{"compound": "α-cristobalite SiO2(101) with 4.9 single silanols per nm²", "system": "reaction O-H* + LaCp3 → O-La(C5H5)2* + CpH (first ligand exchange), 1.63 nm² cell", "method": "r2SCAN+rVV10", "E_HOMO (slab, vs. vacuum, before reaction) [eV]": -8.31, "slab LUMO energy relative to vacuum before the reaction step [eV]": -1.60, "surface-normal dipole of the simulation cell at the TS minus that of the surface before reaction (positive outwards) [e Å]": 0.57}